Calculated properties

At the r2SCAN+rVV10 level, Cs3H2(SH) [Pmm2, orthorhombic] shows a cell volume per atom of 28.3 Å³/atom. According to DFT-r2SCAN, La3ScSb2 [P-4m2] has a cell volume per atom of 31.6 Å³/atom. At the DFT-r2SCAN level, B1 beryllium selenide shows a cell volume per atom of 14.9 Å³/atom. According to DFT-r2SCAN, MgHfBi [P4/nmm, tetragonal] has a cell volume per atom of 23.9 Å³/atom. At the r2SCAN+rVV10 level, LuYRh4 [F-43m, cubic] shows a cell volume per atom of 17.1 Å³/atom. At the DFT-r2SCAN level, RuOsBeO [P3m1, trigonal] shows a cell volume per atom of 10.4 Å³/atom. At the r2SCAN+rVV10 level, KSr3H3I4 [Pmm2, orthorhombic] shows a cell volume per atom of 28.8 Å³/atom. According to DFT-r2SCAN, TaNb2MoCo2 [Fmm2, orthorhombic] has a cell volume per atom of 15.0 Å³/atom.